Simulation summary

Crystal & Space group & Case & Method & Remark & Result & experimental value \\
\hline
La$_{2}$ScInO$_{6}$ & R3, rhombohedral & - & r2SCAN meta-GGA & - & magnetization M 0.00 Bohr magnetons per atom & - \\
0.7 µm of InP, doped to 1e15 cm⁻³ & - & - & VASP (mBJ) & - & reverse breakdown voltage V$_{BR}$ 36.4 V; tunneling current density at breakdown (log10) -17 A/cm²; threshold energy for electron-initiated impact ionization 3.29 eV; drift velocity of electrons at the breakdown electric field 0.559 10⁷ cm/s; field for a hole ionization rate of 10⁴ cm⁻¹ 0.437 MV/cm & - \\
Cl–Si–Si–Br surface dimer under +1% strain & - & - & VASP (PBE, initial state) & - & ΔE$_{B}$(Si 2p) of the right atom 0.53 eV & - \\
BaTh2As3 & P-3m1, no. 164 & (01-11) facet & r2SCAN meta-GGA & - & surface formation energy 0.90 J/m² & - \\
Sr$_{2}$HfSiO$_{6}$ & Fm-3m, cubic & - & DD-r2SCANH with spin-orbit coupling & - & calculated E$_{g}$ 7.14 eV & - \\
Mo3P & I-42m & - & DFT (PBE) & - & calculated E$_{g}$ 0.00 eV & band gap = 0 eV (a metal, no gap) \\
nickel monoboride & Cmcm, orthorhombic & - & DFT (PBE) & - & density 7.13 g/cc; decomposition energy ΔE$_{d}$ (compound minus competing phases) 4 meV/atom; E$_{coh}$ 5.75 eV atom⁻¹; DOS(E$_{F}$) 0.29 per eV per atom & density = 7.13 g/cm³ (CrB type) \\
RbYO$_{2}$ & I-42d, tetragonal & - & r2SCAN meta-GGA & - & formation energy from the elements -2.81 eV atom⁻¹ & - \\
KNaO$_{2}$ & P6$_{3}$/mmc, hexagonal & - & HSE06 hybrid DFT & - & calculated E$_{g}$ 3.59 eV & - \\
WS$_{2}$ grown at 900 °C (anion share 0.65) with Nb at a doping level of 10^18.7 cm⁻³ & - & - & VASP (PBEsol) & an upper limit & log10(compensating charge concentration [cm^-3]) 12 & - \\
Ca4SiN4 & P-43n & no spin & r2SCAN meta-GGA & - & formation energy from the elements -1.21 eV atom⁻¹ & - \\
Ta$_{8}$Nb$_{2}$Hg$_{4}$C$_{5}$ & R-3m, rhombohedral & face: (1 0 13) & r2SCAN meta-GGA & - & {1 0 13} Wulff area fraction 21 % & - \\